According to PBE+D3(BJ), a sheet of 1T-SnSe2 [P-3m1] (3 layers) has an electron affinity of 5.26 eV. Experiment gives SnSe2 (P-3m1) an electron affinity of 5.18 eV (n-type). According to HSEsol, a 2D slab of MoO2Br2 (molybdenum dioxydibromide) has an electron affinity of 5.48 eV. According to PBE, a (10-10)-oriented wurtzite cadmium(II) selenide surface [P6_3mc] (7.5 Å thin film) has an electron affinity of 4.29 eV. In experiments on CdSe (P63mc), the electron affinity is 4.95 eV (approximate value). At the vdW-DF-C09 level, the (11-20) surface of ScAlO3 [R3c] (7.6 Å film) shows an electron affinity of 2.93 eV.